Computed values

compound, space group, functional, remark, result
ZnCdSn2O6, R3, HSE06, -, volumetric mass density 7.181 g/cm^3; mean nearest-neighbor separation 2.055 Å; lattice parameter along the a axis 5.390 Å; c-axis length 14.10 Å; average nearest-neighbor distance around Cd (CN = 3) 2.165 Å; average nearest-neighbor distance around Zn (CN = 3) 2.055 Å
monoclinic CaAgAuSiS₄, No. 5, r²SCAN, -, volumetric mass density 4.651 g/cm^3; mean nearest-neighbor separation 2.291 Å; average nearest-neighbor distance around Au (CN = 2) 2.327 Å; average nearest-neighbor distance around Ag (CN = 2) 2.468 Å
tetragonal CsRbRuCl₄Br₂, No. 119, PBEsol, -, volumetric mass density 3.957 g/cm^3; mean nearest-neighbor separation 2.634 Å; lattice parameter along the a axis 7.260 Å; c-axis length 9.890 Å; average nearest-neighbor distance around Rb (CN = 12) 3.591 Å; average nearest-neighbor distance around Cs (CN = 12) 3.591 Å
TaTiW2Mo2, I4/mmm, r²SCAN, -, volumetric mass density 13.63 g/cm^3; mean nearest-neighbor separation 2.733 Å; lattice parameter along the a axis 4.490 Å; c-axis length 19.05 Å; average nearest-neighbor distance around W (CN = 8) 2.743 Å; average nearest-neighbor distance around Ti (CN = 8) 2.740 Å
trigonal AlIn₂Si₃C₃N₃, No. 157, r²SCAN, -, volumetric mass density 4.905 g/cm^3; mean nearest-neighbor separation 1.879 Å; lattice parameter along the a axis 5.548 Å; c-axis length 5.321 Å; average nearest-neighbor distance around Al (CN = 4) 1.910 Å; average nearest-neighbor distance around In (CN = 4) 2.145 Å
monoclinic LiH₃S₂, No. 12, HSE06+D3, -, volumetric mass density 1.246 g/cm^3; mean nearest-neighbor separation 1.533 Å; lattice parameter along the a axis 9.586 Å; b lattice parameter 10.35 Å; c-axis length 4.211 Å; cell angle beta (conventional cell) 109.0 °
orthorhombic LaY₃Sb₃Bi, No. 71, r²SCAN, -, volumetric mass density 6.408 g/cm^3; mean nearest-neighbor separation 3.126 Å; lattice parameter along the a axis 6.335 Å; b lattice parameter 6.342 Å; c-axis length 12.64 Å; average nearest-neighbor distance around La (CN = 6) 3.187 Å
monoclinic In₂PbGeTe₂, No. 8, r2SCAN+D3(BJ), -, volumetric mass density 6.126 g/cm^3; mean nearest-neighbor separation 2.751 Å; average nearest-neighbor distance around Ge (CN = 4) 2.678 Å; average nearest-neighbor distance around Pb (CN = 4) 2.742 Å
Ti3Ir2NiGa2Si, Amm2, r²SCAN, -, volumetric mass density 9.745 g/cm^3; mean nearest-neighbor separation 2.510 Å; lattice parameter along the a axis 2.977 Å; b lattice parameter 12.20 Å; c-axis length 7.079 Å; average nearest-neighbor distance around Ga (CN = 12) 2.762 Å
triclinic Cu₃AgZn₂Si₂S₈, No. 1, HSE06, -, volumetric mass density 4.068 g/cm^3; mean nearest-neighbor separation 2.214 Å; lattice parameter along the a axis 6.224 Å; b lattice parameter 6.596 Å; c-axis length 7.378 Å; average nearest-neighbor distance around Cu (CN = 4) 2.335 Å
La3Cu4In4, I-43m, PBEsol, -, volumetric mass density 7.646 g/cm^3; mean nearest-neighbor separation 2.700 Å; lattice parameter along the a axis 7.889 Å; average nearest-neighbor distance around In (CN = 4) 2.648 Å
tetragonal ZrSc₂Sn, No. 123, r²SCAN, -, volumetric mass density 5.532 g/cm^3; mean nearest-neighbor separation 3.158 Å; average nearest-neighbor distance around Sc (CN = 12) 3.169 Å; average nearest-neighbor distance around Zr (CN = 12) 3.169 Å
orthorhombic La₆Ni₄N₆SbP₃, No. 38, r²SCAN, -, volumetric mass density 6.992 g/cm^3; mean nearest-neighbor separation 2.183 Å; lattice parameter along the a axis 5.460 Å; b lattice parameter 5.452 Å; c-axis length 21.81 Å; mean shortest distance from P to any other atom 1.715 Å
tetragonal Cr₆N₂AsP, No. 121, PBEsol, doubtful, volumetric mass density 7.003 g/cm^3; mean nearest-neighbor separation 2.012 Å; lattice parameter along the a axis 5.205 Å; c-axis length 7.805 Å; average nearest-neighbor distance around As (CN = 8) 2.509 Å; average nearest-neighbor distance around P (CN = 8) 2.431 Å
orthorhombic Mn₂Ni₁₀AlGa₃, No. 38, PBEsol, -, volumetric mass density 8.553 g/cm^3; mean nearest-neighbor separation 2.464 Å; lattice parameter along the a axis 5.249 Å; b lattice parameter 5.250 Å; c-axis length 13.14 Å; average nearest-neighbor distance around Ga (CN = 12) 2.521 Å
triclinic Ti₈Fe₃CoIn₄, No. 1, r²SCAN, -, volumetric mass density 6.693 g/cm^3; mean nearest-neighbor separation 2.463 Å; lattice parameter along the a axis 6.171 Å; b lattice parameter 6.371 Å; c-axis length 7.626 Å; average nearest-neighbor distance around Co (CN = 9) 2.547 Å